Simulation summary

r2SCAN gives Al3InPd4 in #146 a mean atoms-in-molecules (AIM) charge on Pd of -1.43 e, a mean atoms-in-molecules (AIM) charge on In of 0.56 e and a mean atoms-in-molecules (AIM) charge on Al of 1.72 e. r2SCAN gives AgCdCs2F6 in #139 a mean atoms-in-molecules (AIM) charge on Cs of 0.92 e, a mean atoms-in-molecules (AIM) charge on Ag of 1.24 e, a mean atoms-in-molecules (AIM) charge on Cd of 1.50 e and a mean atoms-in-molecules (AIM) charge on F of -0.76 e. r2SCAN+rVV10 gives C10H18Cu3N4O16P4 in P-1 a mean atoms-in-molecules (AIM) charge on N of -1.35 e, a mean atoms-in-molecules (AIM) charge on H of 0.35 e, a mean atoms-in-molecules (AIM) charge on Cu of 1.29 e, a mean atoms-in-molecules (AIM) charge on C of 0.32 e, a mean atoms-in-molecules (AIM) charge on P of 3.63 e and a mean atoms-in-molecules (AIM) charge on O of -1.41 e. r2SCAN gives Al15Pt6Sc2 in #63 a mean atoms-in-molecules (AIM) charge on Sc of 1.51 e, a mean atoms-in-molecules (AIM) charge on Pt of -4.61 e and a mean atoms-in-molecules (AIM) charge on Al of 1.64 e. r2SCAN gives AgPd8Te2 in #12 a mean atoms-in-molecules (AIM) charge on Pd of -0.11 e, a mean atoms-in-molecules (AIM) charge on Ag of 0.13 e and a mean atoms-in-molecules (AIM) charge on Te of 0.37 e. r2SCAN+rVV10 gives C14H30CuN8O2S2 in P-1 a mean atoms-in-molecules (AIM) charge on Cu of 0.99 e, a mean atoms-in-molecules (AIM) charge on C of 0.49 e, a mean atoms-in-molecules (AIM) charge on O of -1.20 e, a mean atoms-in-molecules (AIM) charge on N of -1.18 e, a mean atoms-in-molecules (AIM) charge on H of 0.13 e and a mean atoms-in-molecules (AIM) charge on S of 0.08 e. r2SCAN predicts that HOU in #216 has a mean atoms-in-molecules (AIM) charge on U of 2.07 e, a mean atoms-in-molecules (AIM) charge on O of -1.39 e and a mean atoms-in-molecules (AIM) charge on H of -0.68 e. r2SCAN gives LiCaPO4 in P31c a mean atoms-in-molecules (AIM) charge on Li of 0.90 e, a mean atoms-in-molecules (AIM) charge on Ca of 1.65 e, a mean atoms-in-molecules (AIM) charge on P of 3.87 e and a mean atoms-in-molecules (AIM) charge on O of -1.61 e. r2SCAN gives Hf2PtRh5 in #55 a mean atoms-in-molecules (AIM) charge on Hf of 1.82 e, a mean atoms-in-molecules (AIM) charge on Rh of -0.55 e and a mean atoms-in-molecules (AIM) charge on Pt of -0.91 e. r2SCAN predicts that Ag2BrF2 in Immm has a mean atoms-in-molecules (AIM) charge on Ag of 0.87 e, a mean atoms-in-molecules (AIM) charge on Br of -0.29 e and a mean atoms-in-molecules (AIM) charge on F of -0.72 e. r2SCAN gives Cu2InSc in #194 a mean atoms-in-molecules (AIM) charge on Sc of 1.57 e, a mean atoms-in-molecules (AIM) charge on Cu of -0.72 e and a mean atoms-in-molecules (AIM) charge on In of -0.12 e. r2SCAN predicts that BaS8Ti4 in #166 has a mean atoms-in-molecules (AIM) charge on Ba of 1.58 e, a mean atoms-in-molecules (AIM) charge on Ti of 1.81 e and a mean atoms-in-molecules (AIM) charge on S of -1.10 e. r2SCAN gives Sc2O2S (scandium oxysulfide) in #194 a mean atoms-in-molecules (AIM) charge on Sc of 2.03 e, a mean atoms-in-molecules (AIM) charge on O of -1.36 e and a mean atoms-in-molecules (AIM) charge on S of -1.33 e. r2SCAN gives Ag6Au2In in #15 a mean atoms-in-molecules (AIM) charge on Ag of 0.03 e, a mean atoms-in-molecules (AIM) charge on Au of -0.44 e and a mean atoms-in-molecules (AIM) charge on In of 0.67 e. r2SCAN+rVV10 predicts that LaTh3As4 in Cmmm has a mean atoms-in-molecules (AIM) charge on La of 1.56 e, a mean atoms-in-molecules (AIM) charge on Th of 1.86 e and a mean atoms-in-molecules (AIM) charge on As of -1.79 e. r2SCAN gives Ge3Ni2Y in #139 a mean atoms-in-molecules (AIM) charge on Y of 1.73 e, a mean atoms-in-molecules (AIM) charge on Ni of -0.49 e and a mean atoms-in-molecules (AIM) charge on Ge of -0.25 e. r2SCAN+rVV10 gives CsNaSn2Br6 in R3 a mean atoms-in-molecules (AIM) charge on Cs of 0.87 e, a mean atoms-in-molecules (AIM) charge on Na of 0.88 e, a mean atoms-in-molecules (AIM) charge on Sn of 1.17 e and a mean atoms-in-molecules (AIM) charge on Br of -0.68 e. r2SCAN predicts that BrLa2NO in #12 has a mean atoms-in-molecules (AIM) charge on La of 1.94 e, a mean atoms-in-molecules (AIM) charge on O of -1.38 e, a mean atoms-in-molecules (AIM) charge on N of -1.69 e and a mean atoms-in-molecules (AIM) charge on Br of -0.81 e. r2SCAN predicts that AuSc2Zn16 in #160 has a mean atoms-in-molecules (AIM) charge on Sc of 1.54 e, a mean atoms-in-molecules (AIM) charge on Au of -1.00 e and a mean atoms-in-molecules (AIM) charge on Zn of -0.13 e. r2SCAN predicts that AlLa2Ni2 in #65 has a mean atoms-in-molecules (AIM) charge on La of 1.23 e, a mean atoms-in-molecules (AIM) charge on Ni of -0.98 e and a mean atoms-in-molecules (AIM) charge on Al of -0.49 e. r2SCAN+rVV10 gives CuPtSr2 in #160 a mean atoms-in-molecules (AIM) charge on Sr of 0.98 e, a mean atoms-in-molecules (AIM) charge on Pt of -1.59 e and a mean atoms-in-molecules (AIM) charge on Cu of -0.37 e. r2SCAN+rVV10 gives C30H22Cl2CuN2O12 in #2 a mean atoms-in-molecules (AIM) charge on N of -1.18 e, a mean atoms-in-molecules (AIM) charge on H of 0.16 e, a mean atoms-in-molecules (AIM) charge on Cu of 1.19 e, a mean atoms-in-molecules (AIM) charge on C of 0.14 e, a mean atoms-in-molecules (AIM) charge on O of -1.09 e and a mean atoms-in-molecules (AIM) charge on Cl of 3.30 e. r2SCAN gives AgK3 in #225 a mean atoms-in-molecules (AIM) charge on K of 0.57 e and a mean atoms-in-molecules (AIM) charge on Ag of -1.71 e. r2SCAN+rVV10 gives BiCu2GaSe4 in I-42m a mean atoms-in-molecules (AIM) charge on Bi of 1.07 e, a mean atoms-in-molecules (AIM) charge on Cu of 0.41 e, a mean atoms-in-molecules (AIM) charge on Ga of 1.04 e and a mean atoms-in-molecules (AIM) charge on Se of -0.73 e. r2SCAN+U predicts that Cs11LiMn4O16 in #121 has a mean atoms-in-molecules (AIM) charge on Cs of 0.85 e, a mean atoms-in-molecules (AIM) charge on Li of 0.91 e, a mean atoms-in-molecules (AIM) charge on Mn of 1.93 e and a mean atoms-in-molecules (AIM) charge on O of -1.13 e. r2SCAN+rVV10 predicts that Ba6AgTe2I3 in C2/m has a mean atoms-in-molecules (AIM) charge on Ag of -1.85 e, a mean atoms-in-molecules (AIM) charge on Ba of 1.27 e, a mean atoms-in-molecules (AIM) charge on Te of -1.50 e and a mean atoms-in-molecules (AIM) charge on I of -0.92 e. r2SCAN+rVV10 gives BaBiPt in #74 a mean atoms-in-molecules (AIM) charge on Ba of 1.31 e, a mean atoms-in-molecules (AIM) charge on Pt of -0.86 e and a mean atoms-in-molecules (AIM) charge on Bi of -0.45 e. r2SCAN+rVV10 predicts that La2Na3ScSe6 in #12 has a mean atoms-in-molecules (AIM) charge on Na of 0.86 e, a mean atoms-in-molecules (AIM) charge on La of 1.83 e, a mean atoms-in-molecules (AIM) charge on Sc of 1.83 e and a mean atoms-in-molecules (AIM) charge on Se of -1.35 e. r2SCAN gives Au3HfSc2 in #65 a mean atoms-in-molecules (AIM) charge on Sc of 1.65 e, a mean atoms-in-molecules (AIM) charge on Hf of 1.74 e and a mean atoms-in-molecules (AIM) charge on Au of -1.68 e. r2SCAN+rVV10 gives C6H4O2NBr in P-1 a mean atoms-in-molecules (AIM) charge on C of 0.03 e, a mean atoms-in-molecules (AIM) charge on H of 0.12 e, a mean atoms-in-molecules (AIM) charge on O of -0.50 e, a mean atoms-in-molecules (AIM) charge on N of 0.35 e and a mean atoms-in-molecules (AIM) charge on Br of -0.03 e. r2SCAN+U+rVV10 gives B2CrF8 in #12 a mean atoms-in-molecules (AIM) charge on Cr of 1.66 e, a mean atoms-in-molecules (AIM) charge on B of 2.52 e and a mean atoms-in-molecules (AIM) charge on F of -0.84 e. r2SCAN+rVV10 predicts that MgAs2I8 in P-1 has a mean atoms-in-molecules (AIM) charge on Mg of 1.68 e, a mean atoms-in-molecules (AIM) charge on As of 0.61 e and a mean atoms-in-molecules (AIM) charge on I of -0.36 e.